Within transition-state theory on rev-vdW-DF2//r²SCAN+rVV10 (no better than guessing on published processes), the initial uptake of SiH4 with no inhibitor on bare Si(100), with buckled dimers (p(2×2)) versus dried amorphous SiO2, with strained, exposed Si and 1.4 free OH per nm² (10 Pa precursor partial pressure) (remark: this method missed its lab check on sticking probabilities; first steps on ideal surfaces, not a film's selectivity; one patch of a glass that a learned potential made; the limits are for a further step that takes 1 s or no time; the slab has a lower form; this approach missed its lab check on selectivity) is found to have a lower limit of the log10 uptake rate ratio (bare Si to dried SiO2) at 400 °C of 1.8, a lower limit of the log10 uptake rate ratio (bare Si to dried SiO2) at 500 °C of 1.3, a lower limit of the log10 uptake rate ratio (bare Si to dried SiO2) at 600 °C of 0.0, an upper limit of log10(uptake rate on bare Si / uptake rate on dried SiO2) at 400 °C of 4.0, an upper limit of log10(uptake rate on bare Si / uptake rate on dried SiO2) at 500 °C of 4.9 and an upper limit of log10(uptake rate on bare Si / uptake rate on dried SiO2) at 600 °C of 6.2.